DFT results

Task: estimate the PBEsol result for orthorhombic Co2 Fe1 P2 W1 (Pmn21, no. 31).
Answer: average volume per atom 11.2 Å^3/atom